beta-silicon carbide, copper-for-carbon substitution, q = +3, Cu relaxed into a vacancy–Cu_i-like complex, phonon–electron scattering omitted, n<sub>def</sub> = 1 × 10^20 cm^-3 | PBEsol (partly with r²SCAN force constants) + T-matrix and Boltzmann transport (remark: the same calculation in r2SCAN missed its lab check on dopants that give free carriers; the defect's scattering is probably a little low; may not be converged in the phonon mesh; from a small supercell, whose images affect the defect strongly) | lattice thermal conductivity at 300 K (free paths limited by boundaries to 20 nm) 26.0 W/(m K) | lattice thermal conductivity at 300 K (free paths limited by boundaries to 100 nm) 48.9 W/(m K) | lattice thermal conductivity at 300 K (free paths limited by boundaries to 1000 nm) 72.1 W/(m K)